First-principles data

| crystal | symmetry | system | functional | remark | directionally averaged hole effective mass (harmonic mean) [m0] |
|---|---|---|---|---|---|
| KO4I | F-43m | - | GGA-PBE | doubtful | 2.790 |
| GaGeTaO₆ | P4₂nm | pressurized to 7.5 GPa | GGA-PBE | - | 1.643 |
| Pb₃HfZrTiO₉ | P3m1 | - | revPBE | doubtful | 0.736 |
| Cd4ZnSe5 | I-4m2 | - | PBEsol+D3(BJ) | - | 0.179 |